r2SCAN+rVV10 run on triclinic F5Li3OV (P1, no. 1), Fe at the vanadium position (Fe_V), 1 in every 4 substituted finished: calculated maximum bandgap in the neighbourhood of the Fermi energy = 1.785 eV, calculated energy gap between occupied and unoccupied states = 0.305 eV
WC run on TiGa6 (P63/mmc), neutral Ti-on-Ga antisite (site 1 of 2), 28-atom cell (remark: doubtful: the average over energy may be far from the value at the Fermi level itself, and can even change the other way) finished: average DOS within approximately ±0.4 eV of the Fermi level = 0.432 states/eV per atom
r²SCAN run on tetragonal InPd2Zn (P4/mmm, no. 123), neutral Zn vacancy defect (Vac_Zn), simulation box of 32 atoms finished: average DOS within approximately ±0.4 eV of the Fermi level = 0.369 states/eV per atom
GGA-PBEsol run on trigonal AlHf2Ni4Zn (P-3m1, no. 164) finished: formation energy = -0.55 eV atom⁻¹